Calculated properties

a-InGaZnO4 obtained at a quenching rate of 270 K ps⁻¹, O atom (bonded to 1 Ga and 3 Zn; to 1 Ga and 2 Zn without the defect; 3.68 Å from the defect) at an O vacancy holding two H (charge +2; as one H on metal and a hydroxyl; the missing O was bonded to 1 In, 1 Ga and 2 Zn; nearest metals Ga at 1.8 Å, Zn at 2.1 Å, In at 2.3 Å, Zn at 2.5 Å and Zn at 3.3 Å) / r2SCAN (remark: not checked against measurements; a learned potential made the glass; without the cell's charged background, about 0.2 eV higher per unit of positive charge; with the core hole its sign may differ) / initial-state O 1s core-level binding energy shift relative to the O average in the defect-free film: 0.19 eV / defect-induced initial-state shift in the O 1s binding energy of the same atom: 0.44 eV
amorphous In-Ga-Zn-O (In:Ga:Zn = 4:2:3), O atom (bonded to 2 In and 2 Zn; 3.34 Å from the defect) at interstitial H (charge +1; as a hydroxyl; nearest metals Zn at 2.3 Å, Zn at 2.4 Å, Zn at 2.4 Å, In at 2.5 Å and Ga at 3.0 Å) / r2SCAN (remark: not checked against measurements; a learned potential made the glass; without the cell's charged background, about 0.2 eV higher per unit of positive charge; with the core hole its sign may differ) / initial-state O 1s core-level binding energy shift relative to the O average in the defect-free film: -0.20 eV / defect-induced initial-state shift in the O 1s binding energy of the same atom: 0.30 eV
amorphous In-Ga-Zn oxide (In:Ga:Zn = 1:2:1), O atom (bonded to 1 In and 2 Ga; 3.25 Å from the defect) at interstitial H (charge +1; as a hydroxyl; nearest metals Ga at 2.4 Å, In at 2.6 Å, In at 2.7 Å, In at 2.9 Å and In at 3.0 Å) / r2SCAN (remark: not checked against measurements; a learned potential made the glass; without the cell's charged background, about 0.2 eV higher per unit of positive charge; with the core hole its sign may differ) / initial-state O 1s core-level binding energy shift relative to the O average in the defect-free film: -0.12 eV / defect-induced initial-state shift in the O 1s binding energy of the same atom: 0.23 eV
In2O3 (amorphous), O atom (bonded to 4 In; to 3 In without the defect; 3.32 Å from the defect) at interstitial H (charge +1; as a hydroxyl; nearest metals In at 2.5 Å, In at 2.6 Å, In at 2.7 Å, In at 2.7 Å and In at 2.7 Å) / r2SCAN (remark: not checked against measurements; a learned potential made the glass; without the cell's charged background, about 0.2 eV higher per unit of positive charge; with the core hole its sign may differ) / initial-state O 1s core-level binding energy shift relative to the O average in the defect-free film: -0.12 eV / defect-induced initial-state shift in the O 1s binding energy of the same atom: -0.26 eV
amorphous indium-zinc oxide (2:1 In:Zn), O atom (bonded to 4 In; 2.69 Å from the defect) at an O vacancy (charge +2; the missing O was bonded to 3 In; nearest metals In at 2.1 Å, In at 2.6 Å, In at 3.4 Å, In at 3.5 Å and In at 3.5 Å) / r2SCAN (remark: not checked against measurements; a learned potential made the glass; without the cell's charged background, about 0.2 eV higher per unit of positive charge; with the core hole its sign may differ) / initial-state O 1s core-level binding energy shift relative to the O average in the defect-free film: 0.20 eV / defect-induced initial-state shift in the O 1s binding energy of the same atom: 0.32 eV
Ga2O3 (amorphous), O atom (bonded to 3 Ga; 3.67 Å from the defect) at an O vacancy (charge +2; the missing O was bonded to 3 Ga; nearest metals Ga at 1.9 Å, Ga at 2.0 Å, Ga at 2.1 Å, Ga at 2.7 Å and Ga at 2.9 Å) / r2SCAN (remark: not checked against measurements; a learned potential made the glass; without the cell's charged background, about 0.2 eV higher per unit of positive charge; with the core hole its sign may differ) / initial-state O 1s core-level binding energy shift relative to the O average in the defect-free film: 0.08 eV / defect-induced initial-state shift in the O 1s binding energy of the same atom: 0.08 eV
amorphous In-Ga-Zn-O (In:Ga:Zn = 10:1:1), O atom (bonded to 3 In; 3.07 Å from the defect) at an O vacancy holding one H (charge -1; as H on metal; the missing O was bonded to 4 In; nearest metals In at 2.2 Å, In at 2.4 Å, In at 2.5 Å, In at 2.6 Å and In at 2.6 Å) / r2SCAN (remark: not checked against measurements; a learned potential made the glass; it may ionize in a larger cell; metals trap two of the electrons, and in HSE06 such forms are almost never as stable as charge +1; without the cell's charged background, about 0.2 eV higher per unit of positive charge; with the core hole its sign may differ) / initial-state O 1s core-level binding energy shift relative to the O average in the defect-free film: -0.27 eV / defect-induced initial-state shift in the O 1s binding energy of the same atom: 0.07 eV
amorphous In-Ga-Zn-O (In:Ga:Zn = 5:1:3), O atom (bonded to 2 In and 2 Zn; 2.79 Å from the defect) at an O vacancy holding one H (charge +1; as H on metal; the missing O was bonded to 3 In and 1 Zn; nearest metals In at 1.9 Å, In at 2.5 Å, In at 2.5 Å, Zn at 2.6 Å and In at 3.3 Å) / r2SCAN (remark: not checked against measurements; a learned potential made the glass; includes a lasting rearrangement of the glass; without the cell's charged background, about 0.2 eV higher per unit of positive charge; with the core hole its sign may differ) / initial-state O 1s core-level binding energy shift relative to the O average in the defect-free film: 0.33 eV / defect-induced initial-state shift in the O 1s binding energy of the same atom: 0.11 eV
amorphous In-Ga-Zn-O (In:Ga:Zn = 3:2:1), O atom (bonded to 2 In and 1 Ga; 3.06 Å from the defect) at interstitial H (charge -1; as a hydroxyl; nearest metals Zn at 2.6 Å, Ga at 2.6 Å, In at 2.8 Å, Ga at 2.9 Å and Zn at 3.3 Å) / r2SCAN (remark: not checked against measurements; a learned potential made the glass; metals trap two of the electrons, and in HSE06 such forms are almost never as stable as charge +1; includes a lasting rearrangement of the glass; without the cell's charged background, about 0.2 eV higher per unit of positive charge; with the core hole its sign may differ) / initial-state O 1s core-level binding energy shift relative to the O average in the defect-free film: -0.55 eV / defect-induced initial-state shift in the O 1s binding energy of the same atom: -0.21 eV
amorphous In-Ga oxide (In:Ga = 1:1), O atom (bonded to 2 In and 1 Ga; 2.80 Å from the defect) at an O vacancy (charge +2; the missing O was bonded to 2 In and 1 Ga; nearest metals In at 2.2 Å, In at 2.2 Å, Ga at 2.3 Å, Ga at 3.5 Å and Ga at 3.5 Å) / r2SCAN (remark: not checked against measurements; a learned potential made the glass; without the cell's charged background, about 0.2 eV higher per unit of positive charge; with the core hole its sign may differ) / initial-state O 1s core-level binding energy shift relative to the O average in the defect-free film: 0.36 eV / defect-induced initial-state shift in the O 1s binding energy of the same atom: 0.46 eV
amorphous In-Ga-Zn-O (In:Ga:Zn = 2:1:1), O atom (bonded to 1 In and 2 Zn; 3.98 Å from the defect) at interstitial H (charge +1; as a hydroxyl; nearest metals In at 2.6 Å, Ga at 2.6 Å, In at 2.7 Å, Ga at 2.8 Å and In at 2.8 Å) / r2SCAN (remark: not checked against measurements; a learned potential made the glass; without the cell's charged background, about 0.2 eV higher per unit of positive charge; with the core hole its sign may differ) / initial-state O 1s core-level binding energy shift relative to the O average in the defect-free film: -0.46 eV / defect-induced initial-state shift in the O 1s binding energy of the same atom: 0.04 eV
amorphous In-Zn oxide (In:Zn = 1:3), O atom (bonded to 1 In and 3 Zn; 3.85 Å from the defect) at an O vacancy (charge +2; the missing O was bonded to 2 In and 1 Zn; nearest metals In at 2.3 Å, Zn at 2.3 Å, In at 2.7 Å, Zn at 2.8 Å and Zn at 2.9 Å) / r2SCAN (remark: not checked against measurements; a learned potential made the glass; without the cell's charged background, about 0.2 eV higher per unit of positive charge; with the core hole its sign may differ) / initial-state O 1s core-level binding energy shift relative to the O average in the defect-free film: 0.14 eV / defect-induced initial-state shift in the O 1s binding energy of the same atom: 0.12 eV
amorphous In-Ga-Zn-O (In:Ga:Zn = 1:3:2), O atom (bonded to 2 Ga and 1 Zn; 2.66 Å from the defect) at an O vacancy holding one H (charge +1; as H on metal; the missing O was bonded to 2 In, 1 Ga and 1 Zn; nearest metals In at 2.1 Å, In at 2.2 Å, Ga at 2.2 Å, Zn at 2.6 Å and Zn at 3.6 Å) / r2SCAN (remark: not checked against measurements; a learned potential made the glass; without the cell's charged background, about 0.2 eV higher per unit of positive charge; with the core hole its sign may differ) / initial-state O 1s core-level binding energy shift relative to the O average in the defect-free film: 0.05 eV / defect-induced initial-state shift in the O 1s binding energy of the same atom: 0.37 eV
amorphous In-Ga-Zn-O (In:Ga:Zn = 4:1:1), O atom (bonded to 1 In and 2 Ga; 3.25 Å from the defect) at an O vacancy (charge +2; the missing O was bonded to 1 In, 1 Ga and 2 Zn; nearest metals In at 2.3 Å, Zn at 2.4 Å, Zn at 2.5 Å, Ga at 3.1 Å and Zn at 3.2 Å) / r2SCAN (remark: not checked against measurements; a learned potential made the glass; includes a lasting rearrangement of the glass; without the cell's charged background, about 0.2 eV higher per unit of positive charge; with the core hole its sign may differ) / initial-state O 1s core-level binding energy shift relative to the O average in the defect-free film: 0.35 eV / defect-induced initial-state shift in the O 1s binding energy of the same atom: -0.22 eV
amorphous In-Ga-Zn-O (In:Ga:Zn = 1:3:6), O atom (bonded to 1 Ga and 3 Zn; 2.58 Å from the defect) at an O vacancy holding two H (charge +2; as one H on metal and a hydroxyl; the missing O was bonded to 1 Ga and 3 Zn; nearest metals Ga at 1.8 Å, Zn at 2.1 Å, Zn at 2.3 Å, Zn at 2.8 Å and Zn at 3.3 Å) / r2SCAN (remark: not checked against measurements; a learned potential made the glass; the structure isn't a minimum in HSE06; without the cell's charged background, about 0.2 eV higher per unit of positive charge; with the core hole its sign may differ) / initial-state O 1s core-level binding energy shift relative to the O average in the defect-free film: 0.44 eV / defect-induced initial-state shift in the O 1s binding energy of the same atom: 0.60 eV
amorphous gallium-zinc oxide (2:1 Ga:Zn), O atom (bonded to 3 Ga; 3.77 Å from the defect) at interstitial H (charge +1; as a hydroxyl; nearest metals Ga at 2.4 Å, Ga at 2.5 Å, Zn at 2.8 Å, Zn at 2.9 Å and Zn at 3.3 Å) / r2SCAN (remark: not checked against measurements; a learned potential made the glass; includes a lasting rearrangement of the glass; without the cell's charged background, about 0.2 eV higher per unit of positive charge; with the core hole its sign may differ) / initial-state O 1s core-level binding energy shift relative to the O average in the defect-free film: 0.55 eV / defect-induced initial-state shift in the O 1s binding energy of the same atom: -0.09 eV